DFT results

Calculations on AgZnCrF₆ [P3̄1c] with r²SCAN+U and HSE06 yield a frequency of the strongest IR mode of 506 1/cm, an integrated IR intensity (strongest peak) of 776 km/mol, a summed IR intensity ΣI_IR of 2127 km/mol and a highest polar LO phonon frequency of 592 1/cm.

Calculations on Tm₂MgSe₄ [Fd3̄m] with r²SCAN+rVV10 and r²SCAN yield a frequency of the strongest IR mode of 133 1/cm, an integrated IR intensity (strongest peak) of 971 km/mol, a summed IR intensity ΣI_IR of 1997 km/mol and a highest polar LO phonon frequency of 293 1/cm.

With r2SCAN meta-GGA, we obtain for Ba₆Mg₇H₂₆ [Immm] a frequency of the strongest IR mode of 690 1/cm, an integrated IR intensity (strongest peak) of 13041 km/mol, a summed IR intensity ΣI_IR of 83853 km/mol and a highest polar LO phonon frequency of 1380 1/cm.

With r2SCAN meta-GGA, we obtain for WO₃ (tungsten(VI) oxide) [P2₁/c] a frequency of the strongest IR mode of 107 1/cm, an integrated IR intensity (strongest peak) of 2184 km/mol, a summed IR intensity ΣI_IR of 9394 km/mol and a highest polar LO phonon frequency of 1018 1/cm.

Calculations on KBi₂CuS₄ [Cmc2₁] with r2SCAN meta-GGA yield a frequency of the strongest IR mode of 44 1/cm, an integrated IR intensity (strongest peak) of 1069 km/mol, a summed IR intensity ΣI_IR of 5487 km/mol and a highest polar LO phonon frequency of 279 1/cm.

Calculations on BaMgF6 [C2/m] with r²SCAN and HSE06 yield a frequency of the strongest IR mode of 247 1/cm, an integrated IR intensity (strongest peak) of 377 km/mol, a summed IR intensity ΣI_IR of 1540 km/mol and a highest polar LO phonon frequency of 590 1/cm.

With r2SCAN meta-GGA, we obtain for La₂O₂(SO₄) (lanthanum oxysulfate) [C2/c] a frequency of the strongest IR mode of 294 1/cm, an integrated IR intensity (strongest peak) of 1177 km/mol, a summed IR intensity ΣI_IR of 7200 km/mol and a highest polar LO phonon frequency of 1206 1/cm.

With r²SCAN and HSE06, we obtain for SrCuMgF₆ [P3̄1c] a frequency of the strongest IR mode of 379 1/cm, an integrated IR intensity (strongest peak) of 874 km/mol, a summed IR intensity ΣI_IR of 2024 km/mol and a highest polar LO phonon frequency of 535 1/cm.

With r²SCAN and HSE06, we obtain for Sr2RhRuO8 [P1] a frequency of the strongest IR mode of 556 1/cm, an integrated IR intensity (strongest peak) of 1823 km/mol, a summed IR intensity ΣI_IR of 11084 km/mol and a highest polar LO phonon frequency of 819 1/cm.

With r²SCAN+U+rVV10 and HSE06, we obtain for Cs₂NaVCl₆ [Fm3̄m] a frequency of the strongest IR mode of 304 1/cm, an integrated IR intensity (strongest peak) of 1051 km/mol, a summed IR intensity ΣI_IR of 1616 km/mol and a highest polar LO phonon frequency of 343 1/cm.

Calculations on K3HoV2O8 [P-3m1] with r2SCAN meta-GGA yield a frequency of the strongest IR mode of 760 1/cm, an integrated IR intensity (strongest peak) of 6278 km/mol, a summed IR intensity ΣI_IR of 10956 km/mol and a highest polar LO phonon frequency of 1011 1/cm.

Calculations on Ba₃Lu₂O₆ [I4/mmm] with r2SCAN meta-GGA yield a frequency of the strongest IR mode of 239 1/cm, an integrated IR intensity (strongest peak) of 2658 km/mol, a summed IR intensity ΣI_IR of 7821 km/mol and a highest polar LO phonon frequency of 648 1/cm.

Calculations on antiperovskite Sr3SbN [Pm-3m] with r²SCAN+rVV10 and r²SCAN yield a frequency of the strongest IR mode of 253 1/cm, an integrated IR intensity (strongest peak) of 4078 km/mol, a summed IR intensity ΣI_IR of 4766 km/mol and a highest polar LO phonon frequency of 361 1/cm.

Calculations on CdZn4Se5 [P3m1] with r2SCAN meta-GGA yield a frequency of the strongest IR mode of 196 1/cm, an integrated IR intensity (strongest peak) of 696 km/mol, a summed IR intensity ΣI_IR of 1680 km/mol and a highest polar LO phonon frequency of 246 1/cm.

Calculations on YSiBO₅ [P3₁] with r2SCAN meta-GGA yield a frequency of the strongest IR mode of 882 1/cm, an integrated IR intensity (strongest peak) of 1575 km/mol, a summed IR intensity ΣI_IR of 6922 km/mol and a highest polar LO phonon frequency of 1170 1/cm.

With r2SCAN meta-GGA, we obtain for PbSO₃ (lead sulfite) [P2₁/m] a frequency of the strongest IR mode of 901 1/cm, an integrated IR intensity (strongest peak) of 1130 km/mol, a summed IR intensity ΣI_IR of 3491 km/mol and a highest polar LO phonon frequency of 1004 1/cm.

Calculations on MnTa₂O₆ (manganese tantalate) [Pbcn] with r²SCAN+U and HSE06 yield a frequency of the strongest IR mode of 242 1/cm, an integrated IR intensity (strongest peak) of 1399 km/mol, a summed IR intensity ΣI_IR of 10015 km/mol and a highest polar LO phonon frequency of 877 1/cm.

Calculations on Ba2Ti11O24 [P1] with r2SCAN meta-GGA yield a frequency of the strongest IR mode of 237 1/cm, an integrated IR intensity (strongest peak) of 4239 km/mol, a summed IR intensity ΣI_IR of 63863 km/mol and a highest polar LO phonon frequency of 877 1/cm.

Calculations on monoclinic potassium hexachlorostannate with r²SCAN+rVV10 and r²SCAN yield a frequency of the strongest IR mode of 306 1/cm, an integrated IR intensity (strongest peak) of 169 km/mol, a summed IR intensity ΣI_IR of 1060 km/mol and a highest polar LO phonon frequency of 334 1/cm.

Calculations on CaLu2O4 [Pnma] with r2SCAN meta-GGA yield a frequency of the strongest IR mode of 260 1/cm, an integrated IR intensity (strongest peak) of 1762 km/mol, a summed IR intensity ΣI_IR of 5433 km/mol and a highest polar LO phonon frequency of 667 1/cm.

With r2SCAN meta-GGA, we obtain for SrAs₂O₆ [P6₃/mcm] a frequency of the strongest IR mode of 533 1/cm, an integrated IR intensity (strongest peak) of 2593 km/mol, a summed IR intensity ΣI_IR of 5652 km/mol and a highest polar LO phonon frequency of 780 1/cm.

With r²SCAN+rVV10 and r²SCAN, we obtain for Mg2CdZn2Te5 [I-4m2] a frequency of the strongest IR mode of 245 1/cm, an integrated IR intensity (strongest peak) of 585 km/mol, a summed IR intensity ΣI_IR of 1930 km/mol and a highest polar LO phonon frequency of 302 1/cm.

Calculations on YCu₂O₄ [C2/c] with PBEsol+U yield a frequency of the strongest IR mode of 576 1/cm, an integrated IR intensity (strongest peak) of 762 km/mol, a summed IR intensity ΣI_IR of 3530 km/mol and a highest polar LO phonon frequency of 637 1/cm.

With r2SCAN meta-GGA, we obtain for Na₃SbS₃ (sodium thioantimonite) [P2₁3] a frequency of the strongest IR mode of 312 1/cm, an integrated IR intensity (strongest peak) of 443 km/mol, a summed IR intensity ΣI_IR of 1911 km/mol and a highest polar LO phonon frequency of 355 1/cm.

Calculations on SrTiIrO₆ [P312] with r²SCAN and HSE06 yield a frequency of the strongest IR mode of 251 1/cm, an integrated IR intensity (strongest peak) of 5806 km/mol, a summed IR intensity ΣI_IR of 12725 km/mol and a highest polar LO phonon frequency of 725 1/cm.

Calculations on KSi (potassium silicide) [I4₁/acd] with r2SCAN meta-GGA yield a frequency of the strongest IR mode of 126 1/cm, an integrated IR intensity (strongest peak) of 65.9 km/mol, a summed IR intensity ΣI_IR of 251 km/mol and a highest polar LO phonon frequency of 367 1/cm.

With r2SCAN meta-GGA, we obtain for Tl₂Pt₂O₇ pyrochlore a frequency of the strongest IR mode of 646 1/cm, an integrated IR intensity (strongest peak) of 2629 km/mol, a summed IR intensity ΣI_IR of 4762 km/mol and a highest polar LO phonon frequency of 679 1/cm.

Calculations on β-MnO2 [P42/mnm] with r²SCAN+U and HSE06 yield a frequency of the strongest IR mode of 614 1/cm, an integrated IR intensity (strongest peak) of 2014 km/mol, a summed IR intensity ΣI_IR of 5024 km/mol and a highest polar LO phonon frequency of 832 1/cm.

With r²SCAN+rVV10 and r²SCAN, we obtain for Tl₂Hg₂PdCl₈ [C2/m] a frequency of the strongest IR mode of 327 1/cm, an integrated IR intensity (strongest peak) of 324 km/mol, a summed IR intensity ΣI_IR of 1166 km/mol and a highest polar LO phonon frequency of 347 1/cm.

With r²SCAN+rVV10 and r²SCAN, we obtain for BaLa₂Ge₂S₈ [Cc] a frequency of the strongest IR mode of 232 1/cm, an integrated IR intensity (strongest peak) of 405 km/mol, a summed IR intensity ΣI_IR of 4173 km/mol and a highest polar LO phonon frequency of 425 1/cm.

Calculations on SrLaMnNbO6 [Pc] with r²SCAN+U and HSE06 yield a frequency of the strongest IR mode of 329 1/cm, an integrated IR intensity (strongest peak) of 1250 km/mol, a summed IR intensity ΣI_IR of 11288 km/mol and a highest polar LO phonon frequency of 734 1/cm.

With r2SCAN meta-GGA, we obtain for Rb₂Be₂Si₂O₇ [Pnn2] a frequency of the strongest IR mode of 1055 1/cm, an integrated IR intensity (strongest peak) of 1900 km/mol, a summed IR intensity ΣI_IR of 8887 km/mol and a highest polar LO phonon frequency of 1195 1/cm.